{"compound": "fluorinated β-Ga₂O₃(010) with 2.9 terminal F/nm² and 8.7 bridging F/nm²", "system": "surface Ga atom (bonded to 2 O and 2 F, and to Cl of the adsorbate; 1.2 Å below the adsorbate-free surface's top heavy atom) beside reacted HfCl4 (split into Cl3Hf (on F and Ga) and Cl (on Ga)), coverage 0.73 per nm²", "method": "PBEsol ΔSCF on r2SCAN+rVV10 geometries", "remark": "its lab check passed, but had no case like this; the surface is metastable, as it has a lower form; other products may be lower", "gallium 2p3/2 core-electron binding energy shift (ΔCEBE) from the same level in the substrate [eV]": 0.49}